Simulation summary

r2SCAN+rVV10 predicts that a free-standing (100) film of 2 cation layers cut from α-PbO2-type (Pbcn) GeO2 (indexed on a 4.3 × 5.3 × 4.8 Å cell, bare) (remark: not checked against measurements; the film left that phase as it relaxed, and what it became depends on the search) has an average bond length of 2-fold coordinated surface O of 1.75 Å, a mean Bader charge of 2-coordinate oxygen at the surface of -1.18 e, an average bond length of 3-fold coordinated surface O of 1.91 Å and a mean Bader charge of 3-coordinate oxygen at the surface of -1.28 e.
r2SCAN+rVV10 gives a freestanding ZrO₂ membrane with (201) faces and 12 cation layers, derived from the antipolar orthorhombic Pbca polymorph (indices based on a 10.1 × 5.3 × 5.1 Å unit cell, bare surfaces) (remark: not checked against measurements) an average bond length of 2-fold coordinated surface O of 2.06 Å, a mean Bader charge of 2-coordinate oxygen at the surface of -1.33 e, an average bond length of 3-fold coordinated surface O of 2.14 Å and a mean Bader charge of 3-coordinate oxygen at the surface of -1.31 e.